[r²SCAN] tetragonal Al8CeFe4 in I4/mmm: heat of formation = -0.36 eV atom⁻¹
[r2SCAN+rVV10] cubic CeCl6Cs2 in Fm-3m: heat of formation = -2.42 eV atom⁻¹ [experiment: CeCl6Cs2 (phase not stated): formation enthalpy -1974.1 kJ/mol (298 K)]